Calculated properties

Compound, Case, Theory, Remark, (0/1-) defect level below the bottom of the conduction band [eV], (0/1-) defect level above the top of the valence band [eV]
N occupying the oxygen site in underdense a-InGaZnO₄ (ρ = 5.53 g cm⁻³), "O site with d(O–Zn) = 1.96 Å and d(O–In) = 2.05, 2.07 Å in the defect-free cell", hybrid DFT (HSE06), "a learned potential made the glass; not checked against measurements, and a related check on crystals missed; a single hole may be bound too weakly; one site in one model", 0.59, 1.78